Calculated properties

When SrB2C2 [P4/mbm] is calculated with PET-OMat-S (machine-learned potential), the bulk modulus is 123 GPa.
We ran MEAM (force field) on CoNi5Al9 [R3] and found that its bulk modulus is 118 GPa.
When LuSc5Hf2N8 [Immm] is calculated with PET-OMat-S (machine-learned potential), the bulk modulus is 208 GPa.
When Cd4Hg4Se2TeS5 [Cm] is calculated with Stillinger-Weber (force field), the bulk modulus is 58 GPa.
We ran r²SCAN on AuCu6In2 [C2/m] and found that its bulk modulus is 127 GPa.
We ran PET-OMat-S (machine-learned potential) on Y3RhPd2Sn3 [P-62m] and found that its bulk modulus is 96 GPa.
We ran PET-OMat-S (machine-learned potential) on Co4Ag5Cu3 [P3m1] and found that its bulk modulus is 124 GPa.
We ran PET-MAD-S 1.6 (machine-learned potential) on RbCl2F [P4/mmm] and found that its bulk modulus is 22 GPa.